{"compound": "tetragonal ordered Mg2.5Zn0.5Cu2", "space_group": "P4/mmm", "method": "DFT-r2SCAN", "R(450 nm) [%]": 83, "R(550 nm) [%]": 85, "R(633 nm) [%]": 83, "R(650 nm) [%]": 82}
{"compound": "monoclinic La5Te7", "space_group": "C2/m", "method": "r2SCAN+rVV10", "density of states at the Fermi energy [per eV per atom]": 0.17}